Computed values

alpha-aluminum(III) oxide, Cu_Al, spin-polarized, total moment 2 μB at charge state 0 and 1 μB at charge state -1
functional: HSE
ε(-1/0) − Ev: 2.57 eV
Ec − ε(-1/0): 5.54 eV

the reaction Ru(Me-amd)2(CO)2* + H* → Ru(Me-amd)(CO)2* + HMe-amd* on Al/Ru-terminated RuAl(110), HMe-amd: N,N'-dimethylacetamidine, Me-amd: N,N'-dimethylacetamidinate
functional: harmonic transition-state theory on RPBE//rev-vdW-DF2
remark: only an estimate, as no saddle converged
lg(kf/s⁻¹) at 200 °C, site-normalised, unit coverages: 5.8
lg(kf/s⁻¹) at 300 °C, site-normalised, unit coverages: 7.4
lg(kf/s⁻¹) at 400 °C, site-normalised, unit coverages: 8.5
common logarithm of the rate constant of the back reaction in s⁻¹ per site, at 300 °C and unit coverages: 0.4

the aqueous cleavage of the Si-O bond of Si(CH3)(OH)2-OSiH3 (a cluster model of a low-k organosilicate) by H3PO4, no further explicit waters, etchant at 1 mol/L, direct path with no adduct
functional: r²SCAN-D4/SMD//B3LYP-D4
remark: this method missed its lab check
Gibbs free energy barrier at 25 °C (largest rise from the reactants or any preceding minimum): 97.7 kJ mol⁻¹
per-bond log10 TST rate (rate in s⁻¹) for 1 M etchant at T = 25 °C: -4.3

reaction C2H2* → 2 CH* on Si/Ti-terminated C54-TiSi2(131) (axes a < b < c)
functional: rev-vdW-DF2
remark: this method missed its lab check
activation energy from the adsorbed reactant: 1.14 eV
transition-state energy relative to the gas-phase reactant: -1.75 eV